At the DFT (r2SCAN) level, N on Si's site with added H near the interface of pseudomorphic Si0.75Ge0.25 on Si(001) (7.2 Å from interface 1 on the Si side) (remark: one site in one model; this method missed its lab check) shows a Si-H bond length, charge state 0 of 1.471 angstrom, a harmonic Si-H stretch frequency at charge 0 of 2269 cm-1, a Si-H stretching-mode wavenumber including anharmonicity, charge state 0 of 2173 cm-1, a harmonic Si-D stretch wavenumber at charge state 0 of 1632 cm-1 and a Si-D local vibrational mode (LVM) frequency with anharmonic correction, charge state 0 of 1584 cm-1.